Rb2Zn(SO4)2·6H2O in P21/c by r2SCAN meta-GGA => formation energy -1.4 eV per atom
Hg3MnO2F6 in P-3m1 by HSE06 hybrid DFT => computed electronic band gap 3.8 eV
La2SiAs in Cmcm by r²SCAN+rVV10 => CIELAB lightness L* 67, redness (a*) 1, yellowness (b*) -1, CIELAB chroma 1
Y4Ga3Si in Pmm2 by r2SCAN meta-GGA => Si-site V_zz -1.94 ×10²¹ V/m², EFG asymmetry parameter η at the Si site 0.76
NiBr3 in R-3 by r²SCAN+U+rVV10 => nearest-neighbour Ni–Br distance 2.47 angstrom
ordered Hf0.5Ti0.5FeRhAl in P-4m2 by r2SCAN meta-GGA => nearest-neighbour Fe–Al distance 2.58 angstrom, nearest-neighbour Rh–Al distance 2.58 angstrom, nearest-neighbour Ti–Fe distance 2.58 angstrom, nearest-neighbour Ti–Rh distance 2.58 angstrom, nearest-neighbour Hf–Rh distance 2.64 angstrom
thiospinel CuV2S4 by r2SCAN meta-GGA => density of states at the Fermi level 0.53 per eV per atom
ordered Zr0.25Ti0.75Sb in R3 by r2SCAN meta-GGA => Drude plasma frequency 3.41 eV, √⟨v_F²⟩ 4.21 ×10⁵ m/s, resistivity–mean free path product (ρλ) 18.5 ×10⁻¹⁶ Ω m², minimum plasma frequency 3.38 eV, largest intraband plasma frequency 3.42 eV, resistivity–mean free path product along the best axis 18.5 ×10⁻¹⁶ Ω m²
MoOF in C2/m by HSE06 hybrid DFT => largest sphere-integrated Mo moment magnitude 1.68 μB
B2 CaPd by r2SCAN meta-GGA => mean atoms-in-molecules (AIM) basin volume for Ca 13.5 Å3, mean atoms-in-molecules (AIM) basin volume for Pd 29.5 Å3
TcP3 in Pnma by r2SCAN meta-GGA => density of states effective mass for electrons 2.8 m₀, effective density of states at the conduction band edge at room temperature 1.2e+20 cm^-3, ΔE to next CB 0.04 eV, valence-band hole effective mass 1.0 m₀, hole DOS mass m_dh 1.4 m₀, effective density of states in the valence band at room temperature 4.1e+19 cm^-3
C6H8N2O4S in P21/m by r²SCAN+rVV10 => electron occupation of the 2p subshell per nitrogen atom 3.8, normalized first moment of the occupied N 2p projected density of states about the VBM -6.27 eV, electron occupation of the 3p subshell per sulfur atom 3.8, normalized first moment of the occupied S 3p projected density of states about the VBM -3.84 eV
Hf8C5 in R-3m by r2SCAN meta-GGA => mean atoms-in-molecules (AIM) basin volume for Hf 15.8 Å3, mean atoms-in-molecules (AIM) basin volume for C 14.3 Å3
Pd8Ga2Sn in C2/m by r2SCAN meta-GGA => real part of the dielectric function at 633 nm -6.4, imaginary permittivity ε″ at 633 nm 16
Nb2MoSb in Ama2 by r2SCAN meta-GGA => Drude plasma frequency 4.05 eV, √⟨v_F²⟩ 4.73 ×10⁵ m/s, resistivity–mean free path product (ρλ) 14.7 ×10⁻¹⁶ Ω m², minimum plasma frequency 3.86 eV, largest intraband plasma frequency 4.16 eV, resistivity–mean free path product along the best axis 14.0 ×10⁻¹⁶ Ω m²
Ca(PF6)2 in P-4m2 by HSE06 hybrid DFT => computed smallest valence-to-conduction band separation at the same k-point 10.36 eV, computed band-gap energy (incl. SOC) 10.34 eV
Ca2Ta2O6F in Fd-3m by r2SCAN meta-GGA => real part of the dielectric function at 633 nm 4.0, imaginary permittivity ε″ at 633 nm 0.23
Ag5ScSe4 in C2/m by r2SCAN meta-GGA => interband contribution to ε_2 at 3 eV 8.9, interband contribution to ε_2 at 5 eV 6.6
BaZrAs2 in R-3m by r²SCAN+rVV10 => centre of gravity of the occupied As 4p states with respect to the Fermi energy -2.19 eV
Cr4Mn5Al in P4/mmm by r2SCAN meta-GGA => product of resistivity and electron mean free path along the least favourable axis 28.4 ×10⁻¹⁶ Ω m², charge-current spin polarization P_j 52 %
Ti2SnC in R-3m by r2SCAN meta-GGA => nearest-neighbour Ti–C distance 2.13 angstrom, nearest-neighbour Ti–Sn distance 2.99 angstrom
ScGaSi in C2/m by r2SCAN meta-GGA => scandium 3d density of states at the Fermi energy per eV per scandium atom 0.45, gallium 4s density of states at the Fermi energy per eV per gallium atom 0.032, gallium 4p density of states at the Fermi energy per eV per gallium atom 0.18, silicon 3p density of states at the Fermi energy per eV per silicon atom 0.092
K3Na3CrBr8 in C2/m by r²SCAN+U+rVV10 => site-averaged Cr spin moment (incl. induced contributions) 4 μB
ScNiAlN in P4/nmm by r2SCAN meta-GGA => avg. Im ε_inter for λ from 800 to 2500 nm 17